First-principles data

According to r²SCAN, Rb2OsCl3Br3 (space group Fmm2) (on the lattice of K2OsCl3Br3) has a density of states within about 0.2 eV of the Fermi energy of 0.344 states/eV per atom, a spin polarization around the Fermi energy of -99.93 % and a max. atomic spin moment m_s of 1.528 μ_B.
According to GGA-PBE, Nb3V3As2 (space group R32) (-0.8% uniaxial strain along [11-20]) (remark: doubtful) has a density of states within about 0.2 eV of the Fermi energy of 0.564 states/eV per atom.
According to GGA-PBE, trigonal Co2 Pd1 (space group P-3m1) (+1.5% uniaxial strain along [0001]) has a density of states within about 0.2 eV of the Fermi energy of 0.898 states/eV per atom, an average Fermi velocity of 3.646 10⁵ m/s, a spin polarization around the Fermi energy of -61.25 %, a max. atomic spin moment m_s of 1.805 μ_B, an E_strain of 2.396 meV/atom and an applied uniaxial stress (σ > 0 for tension) of 4.249 GPa.
At the r2SCAN+SOC level, hexagonal ordered W0.5Mo0.5Ru3 (space group P-6m2) (-4.5% biaxial strain in the (11-20) plane) shows a density of states within about 0.2 eV of the Fermi energy of 0.942 states/eV per atom.